* Mo3MnN4 (P2/m): PBEsol net spin moment 0.16 μ_B/atom
* MnKAs (P4/nmm): PET-OMat-S (machine-learned potential) incompressibility 16 GPa
* Mo3W2NbC6 (P3m1), +4.5% uniaxial strain along [11-20]: r2SCAN calculated bandgap 0.00 eV
* rock-salt strontium sulphide: PBE+D3 calculated bandgap 2.85 eV [observed: band gap = 4.3 eV (face-centred cubic)]
* barium aluminum tantalate (P4/mmm), +2% biaxial strain in the (001) plane: RPBE (remark: doubtful) harmonic average of the effective mass of holes over crystal directions 1.396 m_e
* Ta2ScYO8 (P2): LDA calculated direct band gap 4.107 eV
* LaMnSi2O7 (Cmme): r2SCAN net spin moment 0.00 μ_B/atom
* CuPt-ordered GaAlAs2 (R3m), -1.5% uniaxial strain along [0001]: MACE-MPA-0 (machine-learned potential) energy difference ΔE with respect to the unstrained lattice 1.980 meV/atom, uniaxial stress σ (positive in tension) -1.793 GPa
* MgCd3S3Se (P3m1): PBEsol formation energy from the elements -0.80 eV atom⁻¹
* Sr2K5Sb3 (I4/mmm): MACE-MPA-0 (machine-learned potential) elastic constant C44 9.58 GPa, Hill-averaged Poisson ratio 0.252, v_L (polycrystal) 3.144 km/s, v_t (polycrystal) 1.811 km/s, θ_D from the mean sound velocity 172.4 K
* cubic tungstic oxide, +3% biaxial strain in the (001) plane, other dimensions held: PBEsol calculated bandgap 0.39 eV [observed: WO3 (P21/c): band gap = 2.8 eV (n-type)]
* HgMgS2 (P-4m2): PBEsol elastic constant C33 65.24 GPa, elastic constant C44 24.55 GPa, Hill-averaged Poisson ratio 0.370, v_L (polycrystal) 4.016 km/s, v_t (polycrystal) 1.824 km/s, θ_D from the mean sound velocity 212.5 K
* Ga2NaKO4 (P1): WC formation energy from the elements -1.95 eV atom⁻¹
* HfZrTiN3 (P3m1): MS2 (remark: doubtful: it includes the strain energy of another functional's geometry) formation energy from the elements -1.83 eV atom⁻¹
* Cd4P6ICl (C2), +1.6% biaxial strain in the (010) plane, other dimensions held: r2SCAN electron effective mass 0.33 m_e
* Al2InSb3 (P3m1): rev-vdW-DF2 (remark: doubtful: it includes the strain energy of another functional's geometry) formation energy from the elements -0.12 eV atom⁻¹